First-principles data

LAK gives BeAg2SiSe4 in I-4 an electron band mass of 0.19 m_0.
HISS+SOC predicts that a sheet of HfTeHI in R3m (N = 2 layers) has an electron band mass of 1.12 m_0.